interstitial Na in amorphous Zr2Al2O7, charge q = +1, average of all cells
functional: r²SCAN+rVV10 on r²SCAN geometries
remark: not checked against measurements; a learned potential made the glass
migration barrier over 10 Å from the lowest-energy site: 2.32 eV

wurtzite AlN, substitutional magnesium impurity at the aluminum site, defect charge -1, conc. 1E20 cm-3, w/o free-carrier scattering, directional avg.
functional: r²SCAN + T-matrix and Boltzmann transport
remark: this method missed its lab check on dopants that give free carriers; the defect's scattering is probably a little low
decrease in the lattice contribution to the thermal conductivity at 300 K: 19 %
added lattice thermal resistivity Δ(1/κL) at 300 K: 0.69 m K/kW

Mo3Si in Pm-3n, cubic, freestanding 0.67 nm (100) film, 5 atomic planes, top and bottom surfaces both Mo/Si-terminated, 300 K, in-plane transport along the more conductive <100> direction
functional: r2SCAN meta-GGA
remark: not checked against measurements
ballistic conductance per unit width: 7.84 G₀/nm
area-normalized ballistic conductance: 0.903 ×10¹⁵ S/m²
ballistic conductance per area normalized to the bulk value: 1.09
σ/σ_bulk (same constant τ): 0.947

one Ga atom on free-standing pristine monolayer 1T-SnS2
functional: rev-vdW-DF2 on r²SCAN+rVV10 geometries
remark: not checked against measurements
trans-sheet penetration energy barrier measured from the deepest adsorption or binding site: 3.47 eV